DFT (PBE) predicts that La2FeCoSi2 (lanthanum iron cobalt silicide) [P-4m2] (biaxial ε_∥ = -0.5%, (100) plane) has a density of states within about 0.2 eV of the Fermi level of 0.520 states/eV per atom.